Calculated properties

At the rev-vdW-DF2 level, Rh(C2H4) adsorbed on Al/Rh-terminated RhAl(110) precovered with 5.9 AlCl per nm² (1.01 nm² cell) (remark: an adsorbed state may be short-lived) shows a d(Rh_ads–Al_surf), shortest of 2.49 Å, a shortest adsorbate-surface Rh-Rh bond length of 2.89 Å, a maximum Rh-C bond length within the adsorbate of 2.24 Å, a d_C–H of the adsorbed species of 1.09 Å and an intramolecular C–C bond length of the adsorbed species of 1.40 Å.